At the HISS level, Mn<sub>2</sub>Fe<sub>3</sub>Co<sub>2</sub>Ni<sub>3</sub> in P4/mmm shows a total magnetic moment per atom of 2.16 Bohr magnetons per atom.